Calculated properties

An O atom (bonded to 2 Ga and 2 Zn; 2.58 Å from the defect) at interstitial H (charge -1; as H on metal; nearest metals Zn at 1.6 Å, Zn at 1.7 Å, Ga at 2.7 Å, Zn at 3.0 Å and Ga at 3.5 Å) in amorphous Ga-Zn-O with Ga:Zn = 1:2 was studied in r2SCAN (remark: not checked against measurements; a learned potential made the glass; usually not the lowest form at this charge; includes a lasting rearrangement of the glass; without the cell's charged background, about 0.2 eV higher per unit of positive charge; with the core hole its sign may differ), where its initial-state O 1s binding energy relative to the average for oxygen in the defect-free film equals 0.71 eV and its initial-state O 1s core-level binding energy shift relative to the same atom in the defect-free structure equals -0.03 eV. An O atom (bonded to 3 Ga; 2.93 Å from the defect) at an O vacancy with one H 2.1 Å away (charge -1; as H on metal; the missing O was bonded to 3 Ga; the metals nearest to the vacant site are Ga at 1.5 Å, Ga at 1.6 Å, Ga at 2.1 Å, Ga at 3.2 Å and Zn at 3.3 Å) in amorphous Ga-Zn oxide (Ga:Zn = 5:1) was studied in r2SCAN (remark: not checked against measurements; a learned potential made the glass; metals trap two of the electrons; without the cell's charged background, about 0.2 eV higher per unit of positive charge; with the core hole its sign may differ), where its initial-state O 1s binding energy relative to the average for oxygen in the defect-free film equals 0.06 eV and its initial-state O 1s core-level binding energy shift relative to the same atom in the defect-free structure equals -0.28 eV. Within r2SCAN, an O atom (bonded to 1 In and 3 Zn; 3.67 Å from the defect) at an O vacancy (charge +2; the missing O was bonded to 2 Ga and 2 Zn; nearest metals Ga at 2.1 Å, Zn at 2.2 Å, Zn at 2.3 Å, Ga at 2.4 Å and In at 3.4 Å) in amorphous InGaZnO4 (cooled at 3 K/ps) (remark: not checked against measurements; a learned potential made the glass; without the cell's charged background, about 0.2 eV higher per unit of positive charge; with the core hole its sign may differ) is found to have an initial-state O 1s binding energy relative to the average for oxygen in the defect-free film of -0.23 eV and an initial-state O 1s core-level binding energy shift relative to the same atom in the defect-free structure of 0.23 eV. Within r2SCAN, an O atom (bonded to 1 In, 2 Ga and 1 Zn; 2.61 Å from the defect) at an O vacancy holding one H (charge +1; as H on metal; the missing O was bonded to 2 In, 1 Ga and 1 Zn; nearest metals Ga at 2.1 Å, In at 2.2 Å, Zn at 2.3 Å, In at 2.9 Å and Ga at 3.5 Å) in amorphous In-Ga-Zn-O (In:Ga:Zn = 2:3:1) (remark: not checked against measurements; a learned potential made the glass; without the cell's charged background, about 0.2 eV higher per unit of positive charge; with the core hole its sign may differ) is found to have an initial-state O 1s binding energy relative to the average for oxygen in the defect-free film of -0.43 eV and an initial-state O 1s core-level binding energy shift relative to the same atom in the defect-free structure of 0.19 eV. An O atom (bonded to 1 In and 3 Zn; 3.55 Å from the defect) at interstitial H (charge -1; as H on metal; nearest metals Zn at 1.7 Å, In at 1.9 Å, In at 2.8 Å, Zn at 2.8 Å and Zn at 2.9 Å) in amorphous In-Zn-O with In:Zn = 1:5 was studied in r2SCAN (remark: not checked against measurements; a learned potential made the glass; usually not the lowest form at this charge; without the cell's charged background, about 0.2 eV higher per unit of positive charge; with the core hole its sign may differ), where its initial-state O 1s binding energy relative to the average for oxygen in the defect-free film equals -0.12 eV and its initial-state O 1s core-level binding energy shift relative to the same atom in the defect-free structure equals -0.01 eV. An O vacancy holding two H (charge +2) in non-crystalline Ga2O3 was studied in r2SCAN (remark: not checked against measurements; a learned potential made the glass; without the cell's charged background, about 0.2 eV higher per unit of positive charge; with the core hole its sign may differ), where its initial-state O 1s binding energy shift (averaged over non-hydroxyl O within 4 Å of the defect, relative to the same atoms in the defect-free structure, mean of 8 sites) equals 0.22 eV, its initial-state O 1s core-level shift (CLS) in binding energy, averaged over non-OH O within a 4 Å radius of the defect versus the same atoms in the pristine host, lowest among 8 defect sites equals 0.14 eV and its O 1s core-level shift ΔEB in the initial-state approximation, averaged over O within 4 Å of the defect excluding hydroxyl groups and referenced to those atoms without the defect (highest value among 8 sites) equals 0.28 eV.